{"compound": "NaReO4", "space_group": "I41/a", "method": "r2SCAN meta-GGA", "mean surface energy of the equilibrium shape [J/m²]": 0.23, "share of the equilibrium shape on its main form of face [%]": 39, "flatness of the equilibrium shape": 1, "elongation of the equilibrium shape": 1.06, "sphericity of the equilibrium shape": 0.94, "formation energy of a 5 nm particle [eV per atom]": -1.958}